Simulation summary

| crystal | symmetry | theory | remark | enthalpy of formation [eV atom⁻¹] |
|---|---|---|---|---|
| Ba2PbF6 | Immm | DFT (PBEsol) | - | -3.38 |
| MgSbAs | No. 36 | revTPSS | doubtful: it includes the strain energy of another functional's geometry | -0.24 |